DFT results

Crystal	Symmetry	System	Functional	Remark	Result	measured
CdZr3N	Pmmm	on the lattice of MgZr3N	r2SCAN meta-GGA	-	mean nearest-neighbor separation 2.439 angstrom; average Cd-site bond length (12 nearest neighbors) 3.267 angstrom	-
ordered Sc0.8Ga0.2N	#71	-	HSE06 hybrid DFT	-	theoretical direct band gap 1.908 eV	-
LiAs3O8	#12	-	r2SCAN meta-GGA	doubtful: two programs disagree under PBEsol	mean atomic volume 11.8 A^3/atom	-
SnCu2	#164	-	MS-PBEl	doubtful: the cell isn't fully relaxed	electronic DOS in a window of about ±0.2 eV centered on the Fermi energy 0.318 states/eV per atom	-
CsKAg2O4	C2	-	DFT (PBEsol)	-	GH 9.60 GPa; polycrystalline Young's modulus (Hill) 25.28 GPa; maximum zone-centre phonon frequency ω_max of the modelled cell 588.2 cm^-1; mixing energy relative to CsAgO2 and KAgO2 in the C2/c structure 15.70 meV atom⁻¹; Poisson's ratio from the Hill-averaged bulk and shear moduli 0.316; longitudinal wave velocity of the polycrystalline aggregate 2.919 km s⁻¹	-
In3GaAs2Bi2	#25	-	r2SCAN meta-GGA	-	crystal density 6.435 g/cm³; mean nearest-neighbor separation 2.664 angstrom; cell length a 4.444 angstrom; b-axis length 8.962 angstrom; c 6.362 angstrom; average Bi-site bond length (4 nearest neighbors) 2.830 angstrom	-
PtLiCsF6	#149	-	DFT (PBEsol)	-	compression modulus 25 GPa	-
SrGeBr6	#225	-	HSE06 hybrid DFT	doubtful	hole eff. mass (directional harmonic avg.) 1.611 m0	-
Mg2ZnSi	Amm2	-	r2SCAN meta-GGA	-	electronic DOS in a window of about ±0.2 eV centered on the Fermi energy 0.261 states/eV per atom; average band velocity magnitude at EF 9.180 10⁵ m/s; direction-averaged Drude plasma frequency 5.834 eV; directionally averaged resistivity–mean free path product 14.71 10⁻¹⁶ Ω m²	-
AlB3SbAs3	#6	-	r2SCAN meta-GGA	-	E_form 0.02 eV atom⁻¹	-
BiTl4Sb3	#139	-	r2SCAN+D3(BJ)	doubtful: it relaxed to a cell whose proportions differ from the given one's by over 8%	compression modulus 42 GPa	-
Na3Ti2CoO6	C2/m	-	r2SCAN meta-GGA	-	mean atomic volume 10.4 A^3/atom	-
Ag3Co2	#166	-	HSE06 hybrid DFT	doubtful: it relaxed to a cell whose proportions differ from the given one's by over 8%	theoretical bandgap 0.00 eV	-
GaLa2Ge	#225	-	r2SCAN meta-GGA	-	mean atomic volume 26.7 A^3/atom	-
Al5Sb3Te3	#25	-	PET-MAD-S 1.6 (machine-learned potential)	-	GH 21.06 GPa; polycrystalline Young's modulus (Hill) 53.00 GPa; Poisson's ratio from the Hill-averaged bulk and shear moduli 0.258; longitudinal wave velocity of the polycrystalline aggregate 3.881 km s⁻¹; polycrystalline transverse sound velocity 2.215 km s⁻¹; elastic-constant Debye temperature TD 233.2 K	-
Al5NiSc3	#189	in the La3NiAl5 lattice	r2SCAN meta-GGA	-	bulk resistivity at room temperature 49.9 micro-ohm cm	-
Pd5Au	P4/mmm	-	DFT (PBEsol)	-	elastic stiffness coefficient c44 76.81 GPa; Poisson's ratio from the Hill-averaged bulk and shear moduli 0.383; longitudinal wave velocity of the polycrystalline aggregate 4.448 km s⁻¹; polycrystalline transverse sound velocity 1.940 km s⁻¹; elastic-constant Debye temperature TD 264.8 K	-
Cu2ZrSi2	#139	-	DFT (PBEsol)	-	basal-plane resistivity scaling figure of merit (ρ0λ) 25.45 10⁻¹⁶ Ω m²; ρλ product along [001] 25.52 10⁻¹⁶ Ω m²; Poisson's ratio from the Hill-averaged bulk and shear moduli 0.294; longitudinal wave velocity of the polycrystalline aggregate 6.318 km s⁻¹; polycrystalline transverse sound velocity 3.413 km s⁻¹; elastic-constant Debye temperature TD 470.1 K	-
V2Al	I4/mmm	-	MACE-MPA-0 (machine-learned potential)	-	compression modulus 142 GPa	-
Ir2TaSc	#65	-	MACE-MPA-0 (machine-learned potential)	-	GH 74.18 GPa; polycrystalline Young's modulus (Hill) 199.5 GPa; Poisson's ratio from the Hill-averaged bulk and shear moduli 0.345; longitudinal wave velocity of the polycrystalline aggregate 4.501 km s⁻¹; polycrystalline transverse sound velocity 2.189 km s⁻¹; elastic-constant Debye temperature TD 288.4 K	-
Ni4W	#87	under uniaxial strain of +1% in the [100] direction	CHGNet 0.3.0 (machine-learned potential)	-	energy relative to the unstrained structure 0.349 meV atom⁻¹; uniaxial stress σ (positive in tension) 1.077 GPa	-
AlRh	I41/amd	-	DFT-LDA	-	electronic DOS in a window of about ±0.2 eV centered on the Fermi energy 0.797 states/eV per atom; average band velocity magnitude at EF 4.074 10⁵ m/s	-
zinc blende cadmium selenide	#216	-	DFT (PBEsol)	-	cell length a 6.090 angstrom; crystal density 5.629 g/cm³; mean nearest-neighbor separation 2.637 angstrom; average distance between Se and its 4 nearest neighbours 2.637 angstrom	a = 6.081 Å (cubic), density 5.66 g/cm³ (zinc blende)
ZnCd3STe3	#160	biaxial ε∥ = +3%, (11-20) plane	DFT (PBEsol)	-	lowest zone-centre optic mode frequency (negative when imaginary) 25.98 cm^-1	-
K3SbSe3	#160	-	r2SCAN meta-GGA	without LO-TO splitting	highest optical phonon frequency at Γ 220 cm^-1	-
ordered Sr0.25Ca0.75S	#123	+1.5% strain along [110], no Poisson relaxation	HSE06 hybrid DFT	-	theoretical bandgap 3.45 eV	-
Si5C	P3m1	-	HSE12s	-	electronic DOS in a window of about ±0.2 eV centered on the Fermi energy 0.017 states/eV per atom	-
ScCsTe2	#194	-	r2SCAN+D3(BJ)	without LO-TO splitting	highest optical phonon frequency at Γ 248 cm^-1	-
A15 BiNb3	-	-	rev-vdW-DF2	-	electronic DOS in a window of about ±0.4 eV centered on the Fermi energy 0.708 states/eV per atom; maximum zone-centre phonon frequency ω_max of the modelled cell 203.2 cm^-1	-
Al3InN3P	#38	in the GaAl3N3P lattice	HISS	-	electronic DOS in a window of about ±0.2 eV centered on the Fermi energy 0.012 states/eV per atom	-
NiPtTi2Ge2	#160	under uniaxial strain of +2% in the [0001] direction	DD-r2SCANH	-	theoretical bandgap 1.01 eV	-
RbLiZnSe2	I-4m2	-	SevenNet-0 (machine-learned potential)	-	elastic stiffness coefficient c44 6.67 GPa; Poisson's ratio from the Hill-averaged bulk and shear moduli 0.291; longitudinal wave velocity of the polycrystalline aggregate 2.906 km s⁻¹; polycrystalline transverse sound velocity 1.578 km s⁻¹; elastic-constant Debye temperature TD 178.1 K	-